First-principles data

compound, symmetry, method, result
C18H36N8O8S2, P-1, r2SCAN+rVV10, bulk over shear modulus 2.25; longitudinal sound speed 4.93 km/s; transverse sound speed 2.60 km/s; mean sound speed 2.91 km/s; Debye temperature 425 K; minimum lattice thermal conductivity 1.4 W/(m K)
KLiSr2Cl6, R3, r2SCAN+rVV10, distance to the next valence band 0.00 eV